Calculations on an isolated GaN(0001) slab of 6 cation planes built from the P6_3mc wurtzite phase (2×2 supercell, 1 NH2⁻ adsorbed on the positive surface and as many H⁺ on the negative surface per 35 Å² cell) with r²SCAN+rVV10 (remark: not checked against measurements; without spin, though a triplet is lower in r2SCAN+rVV10; it may have no barrier to the lower form; only metastable) yield a mean bond length of N bound to 3 cations (at the polarization's negative face) of 1.87 Å, a mean Bader charge of N bound to 3 cations (at the polarization's negative face) of -1.44 e, a mean bond length of NH bound to 3 cations (at the polarization's negative face) of 1.95 Å and a mean Bader charge of NH bound to 3 cations (at the polarization's negative face) of -1.06 e.

With r²SCAN+rVV10, we obtain for an isolated AlN(0001) slab of 6 cation planes built from the P6_3mc wurtzite phase (2×2 supercell, 1 OH⁻ adsorbed on the positive surface and as many H⁺ on the negative surface per 33 Å² cell) (remark: not checked against measurements; it may have no barrier to the lower form; only metastable) a mean bond length of N bound to 3 cations (at the polarization's negative face) of 1.79 Å, a mean Bader charge of N bound to 3 cations (at the polarization's negative face) of -2.33 e, a mean bond length of N bound to 4 cations (at the polarization's negative face) of 1.91 Å, a mean Bader charge of N bound to 4 cations (at the polarization's negative face) of -2.38 e, a mean bond length of NH bound to 3 cations (at the polarization's negative face) of 1.89 Å and a mean Bader charge of NH bound to 3 cations (at the polarization's negative face) of -1.63 e.